{"compound": "unsupported 5-cation-layer Hf0.5Zr0.5O2 (-111) slab cleaved from the monoclinic P21/c phase", "system": "Hf and Zr in alternate planes, with 4 × (O added as a peroxide) on each face per 44 Å² cell", "method": "r²SCAN+rVV10", "remark": "not checked against measurements; the k-mesh can miss a band edge", "ionization energy of the surface with the higher vacuum level [eV]": 7.47, "ionization energy (IE) on the side with the lower vacuum energy [eV]": 7.43, "higher-vacuum-level-side electron affinity [eV]": 4.62, "E_vac − E_CBM on the side where the vacuum level is lower [eV]": 4.57, "calculated E_gap (counting any surface states) [eV]": 2.85}
{"compound": "unsupported 6-cation-layer HfO2 (111) slab cleaved from the monoclinic P21/c phase", "system": "bare", "method": "r²SCAN+rVV10", "remark": "not checked against measurements; the k-mesh can miss a band edge", "mean ionization potential (IP) of the top and bottom surfaces [eV]": 7.18, "depth of the conduction band minimum below the vacuum level, averaged over both faces [eV]": 2.70, "calculated E_gap (counting any surface states) [eV]": 4.48}